| Compound | Space group | Functional | Result |
|---|---|---|---|
| C11H17N3O3 | Pc | r²SCAN+rVV10 shifted to the HSE06 gap | onset of direct absorption at 1 per μm 4.42 eV; theoretical onset above band gap 0.20 eV; onset of direct absorption at 10 per μm 4.42 eV; direct absorption at 589 nm 0.00 per μm; efficiency of an ideal solar cell 0.5 μm thick by direct absorption 0.0 % |
| C28H14I2N4S12 | P-1 | r²SCAN+rVV10 | states at the Fermi level per eV per atom of its element (C 2p) 0.13; states at the Fermi level per eV per atom of its element (H 1s) 0.001; states at the Fermi level per eV per atom of its element (N 2p) 0.25; states at the Fermi level per eV per atom of its element (S 3p) 0.21; states at the Fermi level per eV per atom of its element (I 5p) 0.030 |
| CuIn8 | I4/mmm | r2SCAN | absorption of a small sphere in water (400 to 700 nm) 3.9 μm²/μm³; absorption of a small sphere in water (700 to 1350 nm) 0.92 μm²/μm³ |
| cubic CsSrCl3 | Pm-3m | r²SCAN+rVV10 | mean electron effective mass 0.42 m_e |